first transition state in the aqueous cleavage of the Zr-N bond of ZrF3-NHZr(OH)3 (a cluster model of the oxidised surface of a nitride of Zr) by H2O2 (keeping its O-O bond), 3 further explicit waters, etchant at 1 mol/L, a path on which the metal first binds the new group; at this point: Zr-O forms by ωB97M-V/SMD//B3LYP-D4 → Wiberg bond order (WBO) of the zirconium–nitrogen bond to the leaving group 0.56, Wiberg bond order of the Zr–O bond being formed 0.07